Calculated properties

Compound, System, Theory, Remark, Result
gaseous Si(OH)2(OMe)⁺, "singlet, cation of: dihydroxo(methoxo)silicon", ωB97X-D3(BJ), -, stockholder (Hirshfeld) charge on Si 0.89 e; net Hirshfeld charge per coordinated OH group 0.02 e; methoxo ligand charge (Hirshfeld) 0.07 e
gaseous SiMe3(NHtBu)⁺, "doublet, cation of: (tert-butylamino)trimethylsilane", ωB97X-D3(BJ), -, stockholder (Hirshfeld) charge on Si 0.47 e; least positive q_Hirshfeld on one Me ligand -0.01 e; most positive methyl ligand charge (Hirshfeld) 0.00 e; Hirshfeld charge on the tert-butylamido ligand 0.55 e; Hirshfeld spin density on Si 0.04; Hirshfeld spin population per methyl ligand (minimum value) 0.00
gaseous SiH3Cl⁻, "doublet, anion of: chlorosilane", ωB97X-D3(BJ), the ion is at best metastable, stockholder (Hirshfeld) charge on Si -0.07 e; minimum Hirshfeld charge on a single H atom -0.16 e; highest net charge on an individual hydrogen atom from Hirshfeld population analysis -0.13 e; stockholder (Hirshfeld) charge on Cl -0.52 e; Hirshfeld spin density on Si 0.66; lowest Hirshfeld atomic spin density among the H atoms 0.02
gaseous SiI4⁺, "doublet, rearranged, cation of: silicon tetraiodide", ωB97X-D3(BJ), -, stockholder (Hirshfeld) charge on Si 0.19 e; minimum Hirshfeld charge on a single I atom 0.13 e; highest net charge on an individual iodine atom from Hirshfeld population analysis 0.28 e; Hirshfeld spin density on Si 0.01; lowest Hirshfeld atomic spin density among the I atoms 0.00; maximum Hirshfeld Nα − Nβ on one I atom 0.50
gaseous SiCl2(OH)2⁺, "doublet, cation of: dichlorodihydroxysilane", ωB97X-D3(BJ), -, stockholder (Hirshfeld) charge on Si 0.60 e; charge on each chlorine atom by Hirshfeld partitioning 0.21 e; net Hirshfeld charge per coordinated OH group -0.02 e; Hirshfeld spin density on Si 0.01; unpaired spin population on each chlorine from Hirshfeld analysis 0.50; Hirshfeld spin population per hydroxo ligand 0.00
gaseous SiBr(NMe2)2, name: bromobis(dimethylamido)silicon, ωB97X-D3(BJ), -, stockholder (Hirshfeld) charge on Si 0.29 e; stockholder (Hirshfeld) charge on Br -0.16 e; minimum Hirshfeld charge of any NMe2 ligand -0.07 e; max q_Hirshfeld(NMe2 ligand) -0.06 e; Hirshfeld spin density on Si 0.63; Hirshfeld spin density on Br 0.13
gaseous Si(CF3)Cl2, name: dichloro(trifluoromethyl)silicon, ωB97X-D3(BJ), -, stockholder (Hirshfeld) charge on Si 0.29 e; Hirshfeld (stockholder) charge of the trifluoromethyl moiety -0.14 e; charge on each chlorine atom by Hirshfeld partitioning -0.08 e; Hirshfeld spin density on Si 0.69; Hirshfeld ρ_spin(CF3) 0.11; unpaired spin population on each chlorine from Hirshfeld analysis 0.10
gaseous SiI2⁺, "doublet, cation of: diiodosilylene", ωB97X-D3(BJ), -, stockholder (Hirshfeld) charge on Si 0.44 e; charge on each iodine atom by Hirshfeld partitioning 0.28 e; Hirshfeld spin density on Si 0.56; unpaired spin population on each iodine from Hirshfeld analysis 0.22
gaseous SiF(NMe2)3⁺, "doublet, cation of: tris(dimethylamino)fluorosilane", ωB97X-D3(BJ), -, stockholder (Hirshfeld) charge on Si 0.55 e; stockholder (Hirshfeld) charge on F -0.17 e; minimum Hirshfeld charge of any NMe2 ligand 0.06 e; max q_Hirshfeld(NMe2 ligand) 0.27 e; Hirshfeld spin density on Si 0.01; Hirshfeld spin density on F 0.00
gaseous SiHCl2Br⁺, "doublet, cation of: bromodichlorosilane", ωB97X-D3(BJ), -, stockholder (Hirshfeld) charge on Si 0.45 e; stockholder (Hirshfeld) charge on H 0.01 e; minimum Hirshfeld charge on a single Cl atom 0.05 e; highest net charge on an individual chlorine atom from Hirshfeld population analysis 0.13 e; stockholder (Hirshfeld) charge on Br 0.35 e; Hirshfeld spin density on Si 0.01
gaseous SiCl2I2⁺, "doublet, cation of: dichlorodiiodosilane", ωB97X-D3(BJ), -, stockholder (Hirshfeld) charge on Si 0.32 e; charge on each chlorine atom by Hirshfeld partitioning 0.03 e; charge on each iodine atom by Hirshfeld partitioning 0.31 e; Hirshfeld spin density on Si 0.01; unpaired spin population on each chlorine from Hirshfeld analysis 0.00; unpaired spin population on each iodine from Hirshfeld analysis 0.50
gaseous SiMe2(NiPr2), name: (diisopropylamido)dimethylsilicon, ωB97X-D3(BJ), -, stockholder (Hirshfeld) charge on Si 0.25 e; Hirshfeld charge per methyl ligand -0.10 e; Hirshfeld charge on the diisopropylamido ligand -0.06 e; Hirshfeld spin density on Si 0.66; spin population (Hirshfeld) of each Me ligand 0.08; Hirshfeld spin population on the diisopropylamido ligand 0.17
gaseous SiF3(NEt2), name: (diethylamino)trifluorosilane, ωB97X-D3(BJ), -, stockholder (Hirshfeld) charge on Si 0.59 e; charge on each fluorine atom by Hirshfeld partitioning -0.19 e; diethylamido (NEt2) Hirshfeld group charge -0.01 e
gaseous SiOBr, name: bromooxosilicon, ωB97X-D3(BJ), -, stockholder (Hirshfeld) charge on Si 0.45 e; stockholder (Hirshfeld) charge on O -0.41 e; stockholder (Hirshfeld) charge on Br -0.04 e; Hirshfeld spin density on Si 0.59; Hirshfeld spin density on O 0.20; Hirshfeld spin density on Br 0.21
gaseous SiCl2(NHtBu), name: (tert-butylamido)dichlorosilicon, ωB97X-D3(BJ), -, stockholder (Hirshfeld) charge on Si 0.29 e; minimum Hirshfeld charge on a single Cl atom -0.14 e; highest net charge on an individual chlorine atom from Hirshfeld population analysis -0.13 e; Hirshfeld charge on the tert-butylamido ligand -0.02 e; Hirshfeld spin density on Si 0.65; lowest Hirshfeld atomic spin density among the Cl atoms 0.09
gaseous SiH3(StBu)⁻, "doublet, anion of: (tert-butanethiolato)silane", ωB97X-D3(BJ), the ion is at best metastable, stockholder (Hirshfeld) charge on Si -0.05 e; minimum q_Hirshfeld among terminal H ligands of the central Si atom -0.17 e; max q_Hirshfeld(terminal H on central Si) -0.13 e; Hirshfeld charge on the tert-butanethiolato ligand -0.51 e; Hirshfeld spin density on Si 0.52; minimum Hirshfeld spin population on a terminal H atom bonded to the central Si 0.01
gaseous SiMe2(nPr)⁺, "singlet, cation of: dimethyl(propyl)silicon", ωB97X-D3(BJ), -, stockholder (Hirshfeld) charge on Si 0.63 e; Hirshfeld charge per methyl ligand 0.07 e; Hirshfeld charge on the propyl ligand 0.23 e
gaseous SiF3(OPh)⁻, "doublet, anion of: trifluoro(phenoxy)silane", ωB97X-D3(BJ), the ion is at best metastable, stockholder (Hirshfeld) charge on Si 0.30 e; minimum Hirshfeld charge on a single F atom -0.31 e; highest net charge on an individual fluorine atom from Hirshfeld population analysis -0.26 e; Hirshfeld charge on the phenoxo ligand -0.47 e; Hirshfeld spin density on Si 0.65; lowest Hirshfeld atomic spin density among the F atoms 0.02
gaseous SiH3Br, name: bromosilane, ωB97X-D3(BJ), -, stockholder (Hirshfeld) charge on Si 0.30 e; charge on each hydrogen atom by Hirshfeld partitioning -0.06 e; stockholder (Hirshfeld) charge on Br -0.12 e
gaseous SiCl3(OtBu)⁻, "doublet, anion of: (tert-butoxy)trichlorosilane", ωB97X-D3(BJ), -, stockholder (Hirshfeld) charge on Si 0.23 e; minimum Hirshfeld charge on a single Cl atom -0.35 e; highest net charge on an individual chlorine atom from Hirshfeld population analysis -0.23 e; Hirshfeld charge of the tert-butoxy group -0.29 e; Hirshfeld spin density on Si 0.52; lowest Hirshfeld atomic spin density among the Cl atoms 0.06
gaseous SiEtF3⁺, "doublet, cation of: ethyltrifluorosilane", ωB97X-D3(BJ), -, stockholder (Hirshfeld) charge on Si 0.78 e; sum of Hirshfeld atomic charges over the CH2CH3 ligand 0.54 e; charge on each fluorine atom by Hirshfeld partitioning -0.11 e; Hirshfeld spin density on Si 0.19; Hirshfeld spin pop. on Et 0.70; unpaired spin population on each fluorine from Hirshfeld analysis 0.03
gaseous SiF2(OEt)⁺, "singlet, cation of: ethoxodifluorosilicon", ωB97X-D3(BJ), -, stockholder (Hirshfeld) charge on Si 1.00 e; charge on each fluorine atom by Hirshfeld partitioning -0.09 e; Hirshfeld charge of the OEt ligand 0.17 e
gaseous SiCl(NMe2)⁻, "doublet, anion of: chloro(dimethylamido)silicon", ωB97X-D3(BJ), -, stockholder (Hirshfeld) charge on Si -0.23 e; stockholder (Hirshfeld) charge on Cl -0.40 e; Hirshfeld charge on the NMe2 ligand -0.38 e; Hirshfeld spin density on Si 0.79; Hirshfeld spin density on Cl 0.07; dimethylamido ligand spin population from Hirshfeld analysis 0.14
gaseous SiH3(hfac), name: (hexafluoroacetylacetonato)silane, ωB97X-D3(BJ), -, stockholder (Hirshfeld) charge on Si 0.40 e; Hirshfeld partial charge of each terminal H ligand at the Si center -0.07 e; Hirshfeld charge on the hexafluoroacetylacetonato ligand -0.19 e
gaseous SiCl(NH2), name: amidochlorosilicon, ωB97X-D3(BJ), -, stockholder (Hirshfeld) charge on Si 0.23 e; stockholder (Hirshfeld) charge on Cl -0.18 e; Hirshfeld charge on the NH2 ligand -0.05 e
gaseous SiF2ClBr, name: bromochlorodifluorosilane, ωB97X-D3(BJ), -, stockholder (Hirshfeld) charge on Si 0.48 e; charge on each fluorine atom by Hirshfeld partitioning -0.18 e; stockholder (Hirshfeld) charge on Cl -0.07 e; stockholder (Hirshfeld) charge on Br -0.05 e
gaseous SiPhF3, name: trifluoro(phenyl)silane, ωB97X-D3(BJ), -, stockholder (Hirshfeld) charge on Si 0.58 e; Hirshfeld charge on the phenyl ligand -0.01 e; charge on each fluorine atom by Hirshfeld partitioning -0.19 e
gaseous SiMe2(SH), name: dimethyl(sulfanyl)silicon, ωB97X-D3(BJ), -, stockholder (Hirshfeld) charge on Si 0.24 e; Hirshfeld charge per methyl ligand -0.07 e; SH group Hirshfeld charge -0.09 e; Hirshfeld spin density on Si 0.69; spin population (Hirshfeld) of each Me ligand 0.08; Hirshfeld spin population on the sulfanyl ligand 0.13
gaseous SiMe2Br2⁻, "doublet, anion of: dibromodimethylsilane", ωB97X-D3(BJ), -, stockholder (Hirshfeld) charge on Si 0.15 e; Hirshfeld charge per methyl ligand -0.19 e; charge on each bromine atom by Hirshfeld partitioning -0.39 e; Hirshfeld spin density on Si 0.56; spin population (Hirshfeld) of each Me ligand 0.05; unpaired spin population on each bromine from Hirshfeld analysis 0.17
gaseous SiO(OH)2, name: dihydroxooxosilicon, ωB97X-D3(BJ), -, stockholder (Hirshfeld) charge on Si 0.66 e; Hirshfeld partial charge on the terminal oxygen bound to the central silicon -0.50 e; net Hirshfeld charge per coordinated OH group -0.08 e
gaseous Si(NH2)(NMe2)2, name: amidobis(dimethylamido)silicon, ωB97X-D3(BJ), -, stockholder (Hirshfeld) charge on Si 0.30 e; Hirshfeld charge on the NH2 ligand -0.10 e; Hirshfeld charge q(NMe2) of each dimethylamido ligand -0.11 e; Hirshfeld spin density on Si 0.64; net spin population on the amido moiety in the Hirshfeld scheme 0.11; Hirshfeld spin population on each NMe2 ligand 0.13
gaseous SiCl(OMe)2, name: chlorodimethoxosilicon, ωB97X-D3(BJ), -, stockholder (Hirshfeld) charge on Si 0.40 e; stockholder (Hirshfeld) charge on Cl -0.14 e; Hirshfeld charge on each methoxy ligand -0.13 e; Hirshfeld spin density on Si 0.68; Hirshfeld spin density on Cl 0.12; Hirshfeld spin population of each OMe group 0.1